[r2SCAN+rVV10] In2SnO2 in I4/mmm: formation energy per atom = -1.21 eV atom⁻¹
[DFT (r2SCAN)] LaMnFeS4 in #74: formation energy per atom = -1.26 eV atom⁻¹
[r2SCAN+U+rVV10] NiCo2SnO6 in R3: formation energy per atom = -1.36 eV atom⁻¹
[hybrid DFT (HSE06)] Li2Pb2S3 in C2/m: formation energy per atom = -0.93 eV atom⁻¹
[DFT (r2SCAN)] GaSi3 in P3: formation energy per atom = 0.03 eV atom⁻¹
[HSE06+D3] CoHfS3 in #11: formation energy per atom = -1.35 eV atom⁻¹
[r2SCAN+rVV10] RhSbTeO6 in #4: formation energy per atom = -1.26 eV atom⁻¹
[r2SCANh] Ba3NbBi3O in Pnma: formation energy per atom = -1.37 eV atom⁻¹
[DFT (r2SCAN)] MgPt3Al5 in #44: formation energy per atom = -0.91 eV atom⁻¹
[DFT (r2SCAN)] Sr2CdPb in #225: formation energy per atom = -0.59 eV atom⁻¹
[DFT (r2SCAN)] CeTh2P2N2 in #166: formation energy per atom = -1.80 eV atom⁻¹
[DFT (r2SCAN)] Ba3MgTe4 in #114: formation energy per atom = -1.74 eV atom⁻¹